ZrFe4P2 (P42/mnm) by r2SCAN+rVV10 → density 7.03 g/cm³, cohesive energy 5.32 eV/atom, states at Fermi level 0.56 per eV per atom